Simulation summary

| crystal | space group | system | method | remark | result |
|---|---|---|---|---|---|
| orthorhombic TaMoSe3Te | Pmm2 | neutral Mo vacancy (V_Mo) (next to 4 Se and 2 Te), cell size N_atoms = 24 | optB88-vdW | doubtful: the cells may differ in a second way, such as a distortion that only some of them made, so their differences needn't come from the stated change | D(E) averaged from about 0.4 eV below to about 0.4 eV above EF 0.468 states/eV per atom |
| antiperovskite MgCo3C | - | Cu dopant on a Mg site (Cu_Mg), 25% Cu doping | HISS | doubtful: the run may have ended in a false, metastable or unconverged electronic or spin state | D(E) averaged from about 0.4 eV below to about 0.4 eV above EF 0.235 states/eV per atom; spin polarisation of the electronic states near the Fermi level -64.57 %; total spin magnetic moment of the cell 23.32 μB; largest on-site spin moment 1.950 μB |
| ReIr4 | I4/m | - | DFT-r2SCAN | - | D(E) averaged from about 0.4 eV below to about 0.4 eV above EF 0.827 states/eV per atom; GH 237.2 GPa; Hill Young's modulus EH 588.8 GPa; elastic modulus C11 660.1 GPa; elastic modulus C12 219.6 GPa; elastic modulus C13 255.3 GPa |
| CoCu6Al | R-3m | Mn substituting for Co, 1 in 4 | TASK | - | D(E) averaged from about 0.4 eV below to about 0.4 eV above EF 0.333 states/eV per atom; spin polarisation of the electronic states near the Fermi level -21.96 %; total spin magnetic moment of the cell 10.47 μB; largest on-site spin moment 4.154 μB |
| tetragonal Mg2ScSn | P4/mmm | neutral Sc-on-Sn antisite (Sc_Sn), cell size N_atoms = 32 | DFT-r2SCAN | - | D(E) averaged from about 0.4 eV below to about 0.4 eV above EF 0.516 states/eV per atom |
| rhombohedral La4AgZn2Al | R-3m | Sn dopant on an Al site (Sn_Al), 1-in-4 replacement | DFT-HSE06 | - | D(E) averaged from about 0.4 eV below to about 0.4 eV above EF 0.790 states/eV per atom |
| cubic NbMn4In | F-43m | - | WC | - | D(E) averaged from about 0.4 eV below to about 0.4 eV above EF 1.399 states/eV per atom; spin polarisation of the electronic states near the Fermi level -4.55 %; largest on-site spin moment 2.162 μB |
| trigonal Hf3Ti2VN6 | P3m1 | - | optB88-vdW | - | D(E) averaged from about 0.4 eV below to about 0.4 eV above EF 0.453 states/eV per atom |
| orthorhombic Hf2V2C3N | Pmmm | neutral vanadium vacancy (Vac_V) (next to 4 C and 2 N), cell size N_atoms = 32 | r2SCAN+SOC | - | D(E) averaged from about 0.4 eV below to about 0.4 eV above EF 0.446 states/eV per atom |
| orthorhombic Ag2SnGeTe4 | Fmm2 | - | BEEF-vdW | - | D(E) averaged from about 0.4 eV below to about 0.4 eV above EF 0.200 states/eV per atom |
| Y3NiAl3 | P-1 | - | r2SCAN+rVV10 | - | D(E) averaged from about 0.4 eV below to about 0.4 eV above EF 0.786 states/eV per atom |
| tetragonal RuPt2CuAl8 | P422 | Ga dopant on a Pt site (Ga_Pt) (next to 8 Al and 2 Cu), 1-in-8 replacement | GAM | doubtful: the cells may differ in a second way, such as a distortion that only some of them made, so their differences needn't come from the stated change | D(E) averaged from about 0.4 eV below to about 0.4 eV above EF 0.418 states/eV per atom |